DFT results

t-HfO₂ (112) slab in vacuum (P42/nmc, 8 cation layers), indexed with a = 3.6 Å, b = 3.6 Å, c = 5.2 Å, 3 × (O → NH) per 36 Å² on each surface; r2SCAN+rVV10 (remark: not checked against measurements); avg. cation Bader charge, cation layer no. 1 from surface, avg. of both faces: 2.53 e; avg. cation Bader charge, cation layer no. 2 from surface, avg. of both faces: 2.59 e; avg. cation Bader charge, cation layer no. 3 from surface, avg. of both faces: 2.65 e; avg. cation Bader charge, cation layer no. 4 from surface, avg. of both faces: 2.67 e
slab model of the orthorhombic Pca21 Hf₀.₅Zr₀.₅O₂ (001) surface (free-standing, 6 cation layers), polar axis c, Hf and Zr in alternate planes, at -1.5% biaxial strain, bare, faces named by its polarization as cut; r2SCAN+rVV10 (remark: not checked against measurements; the film left that phase as it relaxed, and what it became depends on the search); ⟨q_Bader⟩ of cations in cation layer 1 (numbered from the surface that P points to): 2.59 e; ⟨q_Bader⟩ of cations in cation layer 2 (numbered from the surface that P points to): 2.65 e; ⟨q_Bader⟩ of cations in cation layer 3 (numbered from the surface that P points to): 2.65 e; ⟨q_Bader⟩ of cations in cation layer 4 (numbered from the surface that P points to): 2.65 e; ⟨q_Bader⟩ of cations in cation layer 5 (numbered from the surface that P points to): 2.65 e; ⟨q_Bader⟩ of cations in cation layer 6 (numbered from the surface that P points to): 2.59 e
isolated slab with 8 metal-atom layers built from bulk P21/c ZrO₂ in the (110) orientation, each face with 1 extra O in peroxide form per 39 Å² surface cell; r2SCAN+rVV10 (remark: not checked against measurements); avg. cation Bader charge, cation layer no. 1 from surface, avg. of both faces: 2.62 e; avg. cation Bader charge, cation layer no. 2 from surface, avg. of both faces: 2.66 e; avg. cation Bader charge, cation layer no. 3 from surface, avg. of both faces: 2.67 e; avg. cation Bader charge, cation layer no. 4 from surface, avg. of both faces: 2.67 e